Calculated properties

At the HSE06 on r²SCAN geometries level, an In atom (bonded to 5 O; to 6 O without the defect; 3.16 Å from the defect) at interstitial H (charge +1; as a hydroxyl; nearest metals Ga at 2.4 Å, Zn at 2.5 Å, In at 2.9 Å, Zn at 2.9 Å and Zn at 3.0 Å) in amorphous InGaZnO4 of low density (5.24 g/cm³) (remark: such values missed their lab check, which had only other elements; a learned potential made the glass; includes a lasting rearrangement of the glass) shows an indium-115 quadrupolar coupling C_Q of 158 MHz.
According to LAK on r²SCAN geometries, an In atom (bonded to 5 O at 2.07 to 2.22 Å) in non-crystalline In–Ga–Zn oxide with [In]:[Ga]:[Zn] = 1:1:4 (quenched, defect-free, sample ID 2) (remark: such values missed their lab check, which had only other elements; a learned potential made the glass) has an indium-115 quadrupolar coupling C_Q of 195 MHz.